We ran r2SCAN on Ni3NF12 in Im-3m and found that its net magnetization is 0.29 μ_B/atom.

When Bi2NdLa in R-3m is calculated with PBE, the net magnetization is 0.80 μ_B/atom.